First-principles data

Crystal  Space group  Functional  Remark  Magnetization M [μB/atom]  experimental value
orthorhombic Ca2Pt2Ag  Immm  r2SCAN meta-GGA  -  0.00  -
Ag2MgSiSe4  I-4  r2SCAN+rVV10  -  0.00  -
tetragonal Y3Si6N11  P4bm  r2SCAN meta-GGA  -  0.00  -
tetragonal Tb2PtGa4Si2  I4/mmm  r2SCAN meta-GGA  4f moments left out  0.00  -
Ag2BeSiTe4  I-42m  HSE06 hybrid DFT  -  0.00  -
orthorhombic calcium zirconate  Pnma  r2SCANh  -  0.00  -
hexagonal V2RuN  P63/mmc  r2SCAN meta-GGA  -  0.00  -
orthorhombic InAsO3  Pnma  r2SCAN meta-GGA  -  0.00  -
CoAsS  Pmn21  r2SCAN meta-GGA  -  0.00  -
monoclinic CuTi2O2(PO4)2  P21/c  r2SCAN+U  the magnetic order is undecided  0.07  -
orthorhombic magnesium metasilicate perovskite  -  r2SCAN meta-GGA  -  0.00  -
monoclinic Fe5Rh4Ge  C2/m  r2SCAN meta-GGA  -  1.87  -
tetragonal Ag2GaAlSe4  I-4  r2SCAN meta-GGA  -  0.00  -
monoclinic CaZn2F6  C2/m  r2SCAN meta-GGA  -  0.00  -
monoclinic Tb3PdGe3  C2/m  r2SCAN meta-GGA  4f moments left out  0.00  -
cubic WBe2  Fd-3m  r2SCAN meta-GGA  -  0.00  -
monoclinic Co3Ni8  C2/m  DFT (PBEsol)  -  0.92  -
NaGaO2  Pna21  r2SCAN+rVV10  -  0.00  -
SrAl2O(BO3)2  R-3c  r2SCAN meta-GGA  -  0.00  -
orthorhombic K2NaInAs2  Ibam  HSE06 hybrid DFT  -  0.00  -
tetragonal TaRu4Ga3  I4/mmm  r2SCAN meta-GGA  -  0.00  -
tetragonal ZnIn2SnP4  I-42m  r2SCANh  -  0.00  -
monoclinic LiSrB3S6  Cc  r2SCAN+rVV10  -  0.00  -
hexagonal CrBr3 (chromium tribromide)  P63/mcm  r2SCAN+U+rVV10  -  0.00  CrBr3 (R-3): saturation moment per atom = 0.75 μB
delafossite LuAgO2  R-3m  r2SCANh  -  0.00  -
orthorhombic nickel arsenate  -  r2SCAN+U+rVV10  the magnetic order is undecided  0.15  -
monoclinic V3Ni7  C2/m  r2SCAN meta-GGA  -  0.00  -
monoclinic Hf3ZnSi3  C2/m  r2SCAN meta-GGA  -  0.00  -
orthorhombic Ti4ZnGa3  Fmmm  r2SCAN meta-GGA  -  0.00  -
tetragonal Fe5Ir3  P4/mmm  r2SCAN meta-GGA  -  2.31  -
orthorhombic YSc2Zn  Pnma  r2SCAN meta-GGA  the magnetic order is undecided  0.19  -
rhombohedral HgInAsSe  R3m  r2SCAN+rVV10  -  0.00  -